First-principles data

* lanthanum orthophosphate (space group Pnma, No. 62): r²SCAN shifted to the HSE06 gap zero-frequency electronic refractive index 1.68, electronic dielectric constant 2.83, n(589 nm) 1.70, birefringence Δn at long wavelengths 0.021, birefringence Δn at 589 nm 0.021, reciprocal dispersive power 65; vs lab value: LaPO4 (monazite, P21/c): refractive index = 1.84 (at 589 nm, greatest principal value)
* C11H9F2N3O (space group P-1): r²SCAN+rVV10 shifted to the HSE06 gap zero-frequency electronic refractive index 1.72, electronic dielectric constant 2.95, n(589 nm) 1.75, birefringence Δn at long wavelengths 0.325, birefringence Δn at 589 nm 0.366, reciprocal dispersive power 26
* NbLi₂Cl₆ (space group Pnnm, No. 58): r²SCAN shifted to the HSE06 gap zero-frequency electronic refractive index 1.91, electronic dielectric constant 3.63, n(589 nm) 1.92, birefringence Δn at long wavelengths 0.051, birefringence Δn at 589 nm 0.094, E_onset (direct absorption, α = 1/μm) 1.78 eV
* TiIn₂LiCl₆ (space group P1̄, No. 2): r²SCAN+U shifted to the HSE06 gap zero-frequency electronic refractive index 2.02, electronic dielectric constant 4.07, n(589 nm) 2.09, birefringence Δn at long wavelengths 0.044, birefringence Δn at 589 nm 0.054, E_onset (direct absorption, α = 1/μm) 3.32 eV